{"formula": "amorphous form of InGaZnO₄", "case": "In atom (neighbours O at 2.07, 2.13, 2.14, 2.17 and 2.34 Å; nearest metal Ga at 3.28 Å; 5.01 Å from the defect) at an O vacancy (charge +1; the missing O was bonded to 1 In and 3 Zn; nearest metals Zn at 1.9 Å, Zn at 2.1 Å, In at 2.1 Å, Zn at 2.5 Å and Ga at 3.3 Å)", "xc": "LAK on r²SCAN geometries", "remark": "a learned potential made the glass; it may ionize in a larger cell; this form is never the stable one in HSE06", "s-projected atomic spin population (PAW sphere) [electrons]": 0.005, "on-site p spin magnetisation within the PAW radius [electrons]": 0.001, "spin-up minus spin-down d occupation in the atom's PAW sphere [electrons]": 0.000}